Simulation summary

According to RPBE//r²SCAN+rVV10, the reaction Ge (adatom) + In (top layer) → Ge (top layer) + In (adatom) (an adatom's exchange into the top layer) on clean (10-10) face of InN (1.61 nm² cell) (remark: not checked against measurements) has a barrier height of 0.70 eV and an E_a,rev of 1.82 eV.
According to r²SCAN+rVV10, the etch step (*O)3ZrF + HF(g) → (*O)2ZrF2···*OH (HF adding across the Zr-O back bond; Zr in place of the reacting Si atom) on α-cristobalite SiO2 cut along the (101) plane and hydroxylated to 4.9 Q³ Si–OH groups per nm² (1.63 nm² cell) (remark: this method missed its lab check on barriers; a lower adsorbed state, with the proton already passed, may exist; a lower path may exist) has an energy barrier from the adsorbed reactants to the transition state of 0.38 eV.